Computed values

formula & space group & theory & net magnetic moment [μB/atom] \\
\hline
tetragonal Li$_2$O$_9$S$_2$V & I4cm & r2SCAN+U & 0.0 \\
monoclinic Ag$_3$La$_6$N & P2$_1$/c & r²SCAN & 0.2 \\
AgIrSbO6 & P-31c & r²SCAN & 0.0 \\
rhombohedral B$_2$Fe$_2$O$_7$Pb & R32 & r2SCAN+U & 0.0 \\
Fe3SnGe2 & P6/mmm & r²SCAN & 0.0 \\
monoclinic Bi$_2$IrMgO$_6$ & P2$_1$/c & r²SCAN & 0.1 \\
hexagonal Ba$_3$In & P6$_3$/mmc & r²SCAN & 0.2 \\
WSb3(PO4)6 & R3 & r2SCAN+U & 0.0 \\
monoclinic Br$_4$F$_2$Rb$_2$U & C2/m & r2SCAN+U & 0.2 \\
tetragonal Bi$_4$Sc$_5$ & I4/m & r2SCAN+rVV10 & 0.1 \\
tetragonal PuS$_4$Th & P4/mmm & r²SCAN & 0.0 \\
GdPd2In & Fm-3m & r²SCAN & 0.0 \\
Eu2Fe2Ge2C & C2/m & r²SCAN & 2.0 \\
Ba8RhAu4 & R-3m & r²SCAN & 0.1 \\
orthorhombic CoNbRh & Cmcm & r²SCAN & 0.0 \\
monoclinic Bi$_2$CuO$_6$Ti & P2$_1$/c & r2SCAN+U & 0.0 \\